Computed values

[r2SCAN] SrVGe3 (P63/mmc): Sr 4d PDOS at E_F (states/eV/Sr atom) = 0.096, V 3d PDOS at E_F (states/eV/V atom) = 1.17, Ge 4s PDOS at E_F (states/eV/Ge atom) = 0.015, Ge 4p PDOS at E_F (states/eV/Ge atom) = 0.17
[r2SCAN] Ba3Pt2Ag3 (Cmcm, #63): Ba 5d PDOS at E_F (states/eV/Ba atom) = 0.31, Pt 5d PDOS at E_F (states/eV/Pt atom) = 0.12, Ag 4d PDOS at E_F (states/eV/Ag atom) = 0.028
[r2SCAN] CaIn3Sn2 (Cmmm, #65): Ca 3d PDOS at E_F (states/eV/Ca atom) = 0.41, In 5s PDOS at E_F (states/eV/In atom) = 0.12, In 5p PDOS at E_F (states/eV/In atom) = 0.38, Sn 5s PDOS at E_F (states/eV/Sn atom) = 0.11, Sn 5p PDOS at E_F (states/eV/Sn atom) = 0.48
[r2SCAN+rVV10] RbYCu2Sb2 (P-3m1, #164): Y 4d PDOS at E_F (states/eV/Y atom) = 0.54, Cu 3d PDOS at E_F (states/eV/Cu atom) = 0.042, Sb 5s PDOS at E_F (states/eV/Sb atom) = 0.009, Sb 5p PDOS at E_F (states/eV/Sb atom) = 0.16
[r2SCAN] LiHfSnS4 (Imma, #74): Hf 5d PDOS at E_F (states/eV/Hf atom) = 0.49, Sn 5s PDOS at E_F (states/eV/Sn atom) = 0.52, Sn 5p PDOS at E_F (states/eV/Sn atom) = 0.029, S 3p PDOS at E_F (states/eV/S atom) = 0.16
[r2SCAN] Ti2C (P-3m1): Ti 3d PDOS at E_F (states/eV/Ti atom) = 0.74, C 2p PDOS at E_F (states/eV/C atom) = 0.081
[r2SCAN] Zn3Ga2Al (P6_3/mmc, #194): Zn 3d PDOS at E_F (states/eV/Zn atom) = 0.013, Ga 4s PDOS at E_F (states/eV/Ga atom) = 0.10, Ga 4p PDOS at E_F (states/eV/Ga atom) = 0.31, Al 3p PDOS at E_F (states/eV/Al atom) = 0.26
[r2SCAN] Tb2BiO2 (I4/mmm, #139): Tb 5d PDOS at E_F (states/eV/Tb atom) = 0.053, Bi 6s PDOS at E_F (states/eV/Bi atom) = 0.014, Bi 6p PDOS at E_F (states/eV/Bi atom) = 0.42, O 2p PDOS at E_F (states/eV/O atom) = 0.011
[r2SCAN] La2InSn (Imma, #74): La 5d PDOS at E_F (states/eV/La atom) = 0.71, La 4f PDOS at E_F (states/eV/La atom) = 0.095, In 5s PDOS at E_F (states/eV/In atom) = 0.034, In 5p PDOS at E_F (states/eV/In atom) = 0.44, Sn 5s PDOS at E_F (states/eV/Sn atom) = 0.021, Sn 5p PDOS at E_F (states/eV/Sn atom) = 0.16
[r2SCAN] Au2InGe (R-3m, #166): Au 5d PDOS at E_F (states/eV/Au atom) = 0.096, In 5s PDOS at E_F (states/eV/In atom) = 0.14, In 5p PDOS at E_F (states/eV/In atom) = 0.37, Ge 4s PDOS at E_F (states/eV/Ge atom) = 0.052, Ge 4p PDOS at E_F (states/eV/Ge atom) = 0.65
[r2SCAN+rVV10] Rb3Tl2S4 (C2/c, #15): Tl 6s PDOS at E_F (states/eV/Tl atom) = 0.51, Tl 6p PDOS at E_F (states/eV/Tl atom) = 0.069, S 3p PDOS at E_F (states/eV/S atom) = 0.47
[r2SCAN] Ba6AgAu2N (R3): Ba 5d PDOS at E_F (states/eV/Ba atom) = 0.79, Ag 4d PDOS at E_F (states/eV/Ag atom) = 0.014, Au 5d PDOS at E_F (states/eV/Au atom) = 0.029, N 2p PDOS at E_F (states/eV/N atom) = 0.21
[r2SCAN] Ba2Pd6ZnBi (C2/m, #12): Ba 5d PDOS at E_F (states/eV/Ba atom) = 0.23, Pd 4d PDOS at E_F (states/eV/Pd atom) = 0.31, Zn 3d PDOS at E_F (states/eV/Zn atom) = 0.011, Bi 6s PDOS at E_F (states/eV/Bi atom) = 0.039, Bi 6p PDOS at E_F (states/eV/Bi atom) = 1.05
[r2SCAN] TiCoNiRh (Pmmm, #47): Ti 3d PDOS at E_F (states/eV/Ti atom) = 0.32, Co 3d PDOS at E_F (states/eV/Co atom) = 0.76, Ni 3d PDOS at E_F (states/eV/Ni atom) = 0.30, Rh 4d PDOS at E_F (states/eV/Rh atom) = 0.34
[r2SCAN] LaRh3GeB (Cmcm, #63): La 5d PDOS at E_F (states/eV/La atom) = 0.31, La 4f PDOS at E_F (states/eV/La atom) = 0.052, Rh 4d PDOS at E_F (states/eV/Rh atom) = 0.23, Ge 4s PDOS at E_F (states/eV/Ge atom) = 0.013, Ge 4p PDOS at E_F (states/eV/Ge atom) = 0.26, B 2p PDOS at E_F (states/eV/B atom) = 0.16
[r2SCAN] FeTeSe (Pmn2_1, #31): Fe 3d PDOS at E_F (states/eV/Fe atom) = 0.46, Te 5s PDOS at E_F (states/eV/Te atom) = 0.006, Te 5p PDOS at E_F (states/eV/Te atom) = 0.24, Se 4p PDOS at E_F (states/eV/Se atom) = 0.12
[r2SCAN] SrZr2Pt2 (I4/mmm, #139): Sr 4d PDOS at E_F (states/eV/Sr atom) = 0.54, Zr 4d PDOS at E_F (states/eV/Zr atom) = 0.59, Pt 5d PDOS at E_F (states/eV/Pt atom) = 0.11
[r2SCAN] CuIn3Sn (C2/m, #12): Cu 3d PDOS at E_F (states/eV/Cu atom) = 0.081, In 5s PDOS at E_F (states/eV/In atom) = 0.096, In 5p PDOS at E_F (states/eV/In atom) = 0.29, Sn 5s PDOS at E_F (states/eV/Sn atom) = 0.087, Sn 5p PDOS at E_F (states/eV/Sn atom) = 0.39
[r2SCAN] ZrTi2Ge (Cmcm, #63): Zr 4d PDOS at E_F (states/eV/Zr atom) = 0.70, Ti 3d PDOS at E_F (states/eV/Ti atom) = 1.30, Ge 4s PDOS at E_F (states/eV/Ge atom) = 0.013, Ge 4p PDOS at E_F (states/eV/Ge atom) = 0.11
[r2SCAN] Ti4Sn2BN (P-3m1): Ti 3d PDOS at E_F (states/eV/Ti atom) = 0.72, Sn 5s PDOS at E_F (states/eV/Sn atom) = 0.024, Sn 5p PDOS at E_F (states/eV/Sn atom) = 0.20, B 2p PDOS at E_F (states/eV/B atom) = 0.049, N 2p PDOS at E_F (states/eV/N atom) = 0.054
[r2SCAN] HfMn (Fd-3m, #227): Hf 5d PDOS at E_F (states/eV/Hf atom) = 0.70, Mn 3d PDOS at E_F (states/eV/Mn atom) = 0.43
[r2SCAN] pyrochlore ytterbium ruthenate: Yb 5d PDOS at E_F (states/eV/Yb atom) = 0.031, Yb 4f PDOS at E_F (states/eV/Yb atom) = 3.42, Ru 4d PDOS at E_F (states/eV/Ru atom) = 0.74, O 2p PDOS at E_F (states/eV/O atom) = 0.14
[r2SCAN] Mg2IrSi2 (C2/m, #12): Ir 5d PDOS at E_F (states/eV/Ir atom) = 0.33, Si 3p PDOS at E_F (states/eV/Si atom) = 0.31
[r2SCAN] MgIrSi (Pnma, #62): Ir 5d PDOS at E_F (states/eV/Ir atom) = 0.41, Si 3p PDOS at E_F (states/eV/Si atom) = 0.39